First-principles data

transition-state theory on r2SCAN+rVV10 run on methylated amorphous SiO2 (a model of SiOCH), with 2.8 Si-CH3 and 1.4 OH per nm², reaction O-H* + Ru(dmbd)(CO)3 → O-Ru(CO)3(dmbd·H)* (Ru(dmbd)(CO)3 = tricarbonyl(2,3-dimethylbutadiene)ruthenium) at a full inhibitor layer of (dimethylamino)trimethylsilane (bound by SiMe3(NMe2) + H* → SiC3H9* + C2H7N; 0.7 per nm²), 1.45 nm² cell, gas at 10 Pa (remark: not checked against measurements; an unconfirmed saddle; one patch of a glass that a learned potential made; the slab may have a lower form; with estimated vibrations) finished: log10 of the first-order pre-exponential factor for reaction of the adsorbed species in s⁻¹ at 250 °C = 11.9, log10[k(250 °C)/s⁻¹] for the adsorbed precursor state reacting = -5.7
B2GP-PLYP-D3(BJ)//ωB97X-D3(BJ) run on process ZrClBr2(g) + e⁻ → ZrClBr(g) + Br⁺(g) + 2e⁻ (remark: not checked against measurements) finished: thermochemical reaction threshold ΔE(0 K) = 16.32 eV
HSE06 on r2SCAN geometries (VASP) run on CSi (P6_3mc, No. 186), vanadium occupying the silicon site at a triple Shockley fault with (5,3) stacking on the (0001) plane, 4H polytype, Zhdanov notation read towards the Si face, charge state +1 (remark: not checked against measurements; uncertain by about 0.01 eV from the potential step across the fault) finished: energy change on moving the guest from a bulk cubic site on its lower-energy side of the polar fault to the site nearest the fault plane (negative if bound) = 0.135 eV, energy change on moving the guest from a bulk cubic site on its lower-energy side of the polar fault to the lowest-energy site near the fault (negative if bound) = 0.071 eV
r2SCAN-D4//ωB97X-D3(BJ) run on the gas-phase dissociative electron attachment e⁻ + Sc(SiMe3)Cl2 → Sc(SiMe3)Cl⁻ + Cl (remark: not checked against measurements; a ground state's spin is unsure) finished: thermochemical reaction threshold ΔE(0 K) = 4.10 eV
DFT-r2SCAN run on H segregated to the coincidence interface between Mo(110) and Ti(0001), Γ = 1/1.05 atoms/nm², 15:14 interface supercell, twisted by 0.4°, Ti lattice strained 1.4% and -0.6% (remark: not checked against measurements; an idealized interface, with no sites tried inside the Ti; the partner has distorted; the host has moments that may be an artifact) finished: ΔEFS of an interstitial solute, bulk Mo site to Mo fracture surface (negative if bound) = -1.39 eV
r2SCAN+rVV10 run on free-standing (001) nanosheet of β-Ga2O3 (C2/m) containing 6 layers of cations, 12.2 × 3.0 × 5.8 Å cell setting, 2×1 lateral supercell, uptake of 4 HF per 37 Å² of each surface (remark: not checked against measurements) finished: bond length averaged over surface fluorine atoms attached to 1 cation = 1.76 Å, mean net atomic charge from Bader analysis for surface fluorine bound to 1 cation = -0.72 e, mean d(M–F_2c) at the surface = 1.93 Å, ⟨q_Bader⟩ of surface F_2c = -0.74 e, average net Bader charge of surface FH not coordinated to any cation = -0.05 e, mean d(M–O_3c) at the surface = 1.87 Å
ωB97X-D3(BJ) run on first-order saddle point on the gas-phase protolysis pathway from MoF5 + HI to MoF4I + HF, on the doublet surface finished: breaking Mo–F bond length = 2.02 Å, MBO(Mo–F) for the breaking bond = 0.55, breaking H–I bond length = 1.78 Å, MBO(H–I) for the breaking bond = 0.64, d(Mo–I) of the forming bond = 2.86 Å, Mo–I Mayer bond order (forming bond) = 0.69
scalar-relativistic CCSD(T) run on single gas-phase pair of neutral Si and Ir atoms, lowest electronic state found, relative to the separated-atom limit (remark: not checked against measurements) finished: two-body interaction energy at 0.5 Å separation = 1537.2 eV, two-body interaction energy at 0.6 Å separation = 847.3 eV, two-body interaction energy at 0.7 Å separation = 500.5 eV, two-body interaction energy at 0.8 Å separation = 307.1 eV
HSE06-D3(BJ)//r2SCAN+rVV10 run on YF3(010), reaction Y(PMe3)* + 3 F* → Y vacancy + YF3(PMe3)(g) at a top Y atom (originally bonded to 8 F), 1.66 nm² cell (remark: not checked against measurements) finished: ΔE_des of the etch product = 5.85 eV
transition-state theory on PBEsol with r2SCAN+rVV10's prefactor run on single Cu adatom on Cu(111) with 25% of the surface-layer atoms replaced by Zr (remark: not checked against measurements; the added element's arrangement is assumed; the prefactor is assumed, and may be tenfold off) finished: Γex per path for adatom exchange with a surface atom at 25 °C = 2.7 s⁻¹, Γex per path for adatom exchange with a surface atom at 100 °C = 800 s⁻¹, Γex per path for adatom exchange with a surface atom at 250 °C = 530000 s⁻¹, Γex per path for adatom exchange with a surface atom at 400 °C = 1.9e+07 s⁻¹
RPBE on r2SCAN geometries run on Si2Ti (Fddd, No. 70), La diffusing by the vacancy mechanism, Si-site species + V_Si pair, cell setting a < b < c, chemical-potential range cut off by elemental precipitation or spontaneous vacancies, stability against other compounds not imposed (remark: the same calculation in r2SCAN missed its lab check; may not be converged with the cell's size; diffusion in real samples may be far faster) finished: Ea for diffusion, equilibrium cv, Ti-rich = 1.79 eV, Ea for diffusion, equilibrium cv, Si-rich = 2.56 eV
CCSD(T)//ωB97X-D3(BJ) run on F⁻ + TiF2(NH3)⁺ ion-pair channel of gas-phase TiF3(NH3) under electron impact (remark: not checked against measurements) finished: thermochemical reaction threshold ΔE(0 K) = 9.34 eV
scalar-relativistic LDA run on single gas-phase pair of neutral B and Ta atoms, lowest electronic state found, relative to the separated-atom limit (remark: not checked against measurements; lacks spin-orbit coupling, which matters here) finished: two-body interaction energy at 0.7 Å separation = 182.5 eV, two-body interaction energy at 0.8 Å separation = 106.5 eV, two-body interaction energy at 0.9 Å separation = 62.16 eV, two-body interaction energy at 1 Å separation = 36.53 eV, two-body interaction energy at 1.1 Å separation = 21.09 eV, two-body interaction energy at 1.2 Å separation = 11.58 eV
DFT-HSE06 run on Mo on Te's site in free-standing monolayer 2H-MoTe2 finished: ground-state charge for electron chemical potential at midgap = 0.00 e, maximum stable charge state = 1 e, most negative stable charge state = -1 e
ωB97M-V//ωB97X-D3(BJ) run on gas-phase dissociation SiI(OMe)2⁺ → SiI(OMe)⁺ + OCH3 (remark: not checked against measurements) finished: dissociation energy (T = 0 K) = 5.03 eV
r2SCAN ΔSCF on r2SCAN+rVV10 geometries run on bare RuAl(110), N atom (in C8H24N4Ta; bonded to 2 C and Ta; N-C 1.45 to 1.46 Å, N-Ta 2.01 Å) of reacted Ta(NMe2)5 (split into C8H24N4Ta (on Al and Ru), C2H5N (on Al and Ru) and H (on Ru)), coverage 1.00 per nm² (remark: its lab check passed, but had no case like this; other products may be lower) finished: N 1s XPS peak position on a Fermi-referenced binding-energy scale calibrated with one measured line = 398.39 eV
DFT-r2SCAN run on defect complex of an oxygen vacancy and an added hydrogen atom near the a-Al2O3/a-InGaZn4O7 heterointerface, depth in a-Al2O3 = 0.1 Å, relative to interface 1 (remark: one site in one model; shallow levels aren't counted; the passivant doesn't stay bonded at the defect; a nearby site is lower; a lower state of another sort isn't counted; includes a wider rearrangement of the stack) finished: energetically favored charge state with the Fermi level at the top of the valence band of amorphous InGaZn4O7 = 3 e, stable defect charge for the Fermi level at the bottom of the conduction band of amorphous InGaZn4O7 = 1 e
r2SCAN with HSE06 band edges run on tetragonal BaO3Ti, Co_Ba center, each chemical potential set to the energy per atom of the pure element (remark: the perfect host is probably unstable at 0 K; not checked against measurements) finished: formation energy (EF = Eg/2) = 5.43 eV, energetically most favorable charge state, Fermi level halfway between VBM and CBM = 1 e
RPBE run on Ta (Im-3m), under a constant hydrostatic tension of 2 GPa finished: length of lattice vector a = 3.350 Å [expt.: Ta (bcc, Im-3m) at ambient pressure: a = 3.306 Å (293 K)]
RPBE on rescaled rev-vdW-DF2 geometries run on B in place of one Si atom 5.6 Å below the Si-terminated ZrSi2(021) surface, axes c < a < b (remark: the same calculation in rev-vdW-DF2 missed its lab check on pure metals) finished: B-on-Si defect formation energy E_f (chemical potentials: gas-phase BH3 − 3/2 H2 for B, elemental solid for Si) = -0.25 eV
r2SCAN+rVV10//rev-vdW-DF2 run on reaction Ru(dmpd)2* → Ru(CH3C(CH)CHC(CH2)CH3)(dmpd)* + H* on Ru(0001) precovered with 7.5 NH per nm², 1.59 nm² cell, dmpd: 2,4-dimethylpentadienyl (remark: the same calculation in rev-vdW-DF2 missed its lab check on clean surfaces' barriers; the barrier may be too high, as the path starts above the reactants' lowest state) finished: Ea from the adsorbed reactant = 0.38 eV, transition-state energy referenced to the vapour-phase reactant = -0.15 eV
B3LYP-D4/C-PCM run on first intermediate in the aqueous cleavage of the Si-O bond of Si(OH)F2-OSiH3 (a cluster model of SiO2) by HF with H3PO4, 3 further explicit waters, etchant at 1 mol/L, its parts already together, associative path; at this point: adduct finished: distance between the central Si and the leaving O = 1.680 Å
r2SCAN+rVV10 run on clean 2×1 surface of pseudomorphic Si0.75Ge0.25(001) with the Si in-plane lattice parameter (in-plane strain −1.0%), reaction SiH2Cl2(g) → SiHCl2* + H* (dissociative adsorption) at the two atoms of one dimer (bare Si and bare Si), surface supercell of 2.36 nm² (remark: one random arrangement of the alloy) finished: zero-point energy correction to the activation energy from the adsorbed state = -0.01 eV, ZPE(TS) − ZPE(separated reactants) = -0.01 eV, change in zero-point energy on adsorption, before reaction = 0.00 eV, zero-point energy correction to the reaction energy from the separated reactants to the product = 0.02 eV
r2SCAN+rVV10 run on bare W(110), reaction Si2Cl6 → Si2Cl5* + Cl* at a full inhibitor layer of butanethiol (bound by BuSH → C4H9* + S* + ½ H2; 2.7 per nm²), 1.48 nm² cell (remark: not checked against measurements) finished: energy of the adsorbed products relative to the separated reactants = -0.25 eV